Simulation summary

According to r2SCAN, amorphous 64.2Al$_2$O$_3$–24.5P$_2$O$_5$–11.3SiO$_2$ (mol%) (remark: a learned potential made the glass) has a total dielectric constant (electronic + ionic) of 6.265.
According to r2SCAN, amorphous Al75Ni11.7Y13.3 alloy (remark: a learned potential made the glass) has a density of 3.69 g/cm³.
At the r2SCAN level, a-Al19N31Zr50 (remark: a learned potential made the glass; not converged) shows a Seebeck coefficient at 300 K of 0.7 μV K⁻¹.
At the r2SCAN with HSE06's shift level, a-As18Ga6Ge14Se62 (remark: a learned potential made the glass) shows a n at 1550 nm of 2.605.
According to r2SCAN+rVV10, a-Ti0.61Al0.39O1.805 (remark: a learned potential made the glass) has a density of 3.73 g/cm³.
According to r2SCAN+rVV10, amorphous Sb44Te56 (remark: a learned potential made the glass; its conductivities tend to be high) has a Cahill minimum lattice thermal conductivity at 300 K of 0.23 W m-1 K-1, a high-temperature amorphous limit of thermal conductivity (Cahill–Pohl) of 0.24 W m-1 K-1, a longitudinal sound speed c_L of 2.23 km s⁻¹ and a transverse speed of sound of 1.17 km s⁻¹.
According to r2SCAN+rVV10, a-SiAlOxNy (Si:Al = 94:6, O:N = 37:63) (remark: a learned potential made the glass) has a density of 2.905 g/cm³, an elastic modulus (E) of 199.889 GPa, a ⟨CN_cation⟩ of 4.050, an average bond length of 1.720 angstrom and a ΔE_form of -1.691 eV/atom.
At the HSE06 level, amorphous Si84Ti10Y6 oxynitride with 28% N (remark: a learned potential made the glass) shows a computed energy gap including band tails of 2.905 eV.
At the r2SCAN+rVV10 level, a-In0.57Ga0.24Sn0.19O1.59 (remark: a learned potential made the glass; this method failed its lab check; its conductivities tend to be low) shows a harmonic (Allen-Feldman) thermal conductivity at 600 K of 0.918 W m-1 K-1.
According to r2SCAN+rVV10, a-Ge15In17Se68 (remark: a learned potential made the glass) has a mean Born effective charge (BEC) on germanium atoms of 2.53 e, a mean Born effective charge (BEC) on indium atoms of 2.90 e and a mean Born effective charge (BEC) on selenium atoms of -1.28 e.
At the r2SCAN+D3 level, a-As9Ga14Ge17Se31.2Te28.8 (remark: a learned potential made the glass) shows an energy of formation per atom of -0.185 eV/atom.
At the r2SCAN+rVV10 level, a-SiMgBOxNy (Si:Mg:B = 54:40:6, O:N = 65:35) (remark: a learned potential made the glass) shows a mean Born effective charge (BEC) on boron atoms of 2.01 e, a mean Born effective charge (BEC) on magnesium atoms of 2.07 e, a mean Born effective charge (BEC) on nitrogen atoms of -2.15 e, a mean Born effective charge (BEC) on oxygen atoms of -1.84 e and a mean Born effective charge (BEC) on silicon atoms of 3.06 e.